## OsBaSrO4 (space group I4mm)
HSE06 results
theoretical bandgap energy: 0.00 eV

## TiHf2Pb3O9 (space group P4/mmm), at 4 GPa
PBE results
theoretical bandgap energy: 1.73 eV

## AlFeBi2O6 (space group R3), -1.2% uniaxial strain along [1-100]
HSE06 results
remark: not the ground state; doubtful: the step to a band edge, which was taken from another method's bands, may not hold here
theoretical bandgap energy: 3.15 eV

## Al2NAs (space group R3m)
revPBE+D3(BJ) results
theoretical bandgap energy: 0.00 eV

## Si7C3 (space group R3m), -1.5% biaxial strain in the (0001) plane
BLYP results
theoretical bandgap energy: 0.00 eV

## AlB7N8 (space group Imm2)
PBE+D3(BJ) results
theoretical bandgap energy: 2.84 eV

## Rb2GeS3 (space group C2/m), +4.5% biaxial strain in the (001) plane
HSE06@PBE results
theoretical bandgap energy: 3.38 eV

## ordered Co2Hf0.5Zr0.5Si2 (space group C2/m), +3% uniaxial strain along [100]
r2SCAN results
theoretical bandgap energy: 0.00 eV